crystal; symmetry; case; functional; WF [eV]
NiAg₂Cu₃(100); No. 12; 15.9 Å thick film; r²SCAN; 4.3